{"formula": "O vacancy near the interface of amorphous Al2O3 on bixbyite In2O3(001)", "case": "site 2.5 Å deep in the bixbyite In2O3 layer from interface 2, bound to 4 In atoms", "xc": "DFT (r2SCAN)", "remark": "one site in one model; shallow levels aren't counted", "stable charge across the gap of bixbyite In2O3 [e]": 2}